First-principles data

[r²SCAN] C54 TiGe2 (space group Fddd), neutral Ge vacancy, 36-atom cell, Ge-rich: E_form = 1.43 eV
[PBE] PdAuSn8 (space group C222), (010) surface, 17.7 Å film: specific surface energy = 0.33 J/m^2
[HSE06+D3(BJ)] Ga₂AlAs₂Sb (space group Cm), neutral arsenic on the aluminum site (As(Al)) (site 1 of 2), 36-site supercell: cell spin magnetic moment = 0.000 μ_B, highest spin magnetic moment among all atomic sites = 0.000 μ_B
[LDA] InAl₃O₆ (space group R3), neutral missing indium atom (V(In)), 40-site supercell: cell spin magnetic moment = 3 μ_B, highest spin magnetic moment among all atomic sites = 0.515 μ_B
[HSE06] ScInSb₄Se₈Br₂, atomically thin sheet: computed E_g = 1.78 eV
[PBE+D3(BJ)] Janus SnSSe (space group P3m1), sheet, 4 layers: energy of cleavage = 0.37 J/m^2
[HSE06@PBE] Ga₂AlP₃ (11-20) (space group P3m1), 3.8 Å thick film: ionization potential (IP) = 6.19 eV
[HSE06] zirconium titanate (100) (space group I-4m2), 5.8 Å thick film: ionization potential (IP) = 7.66 eV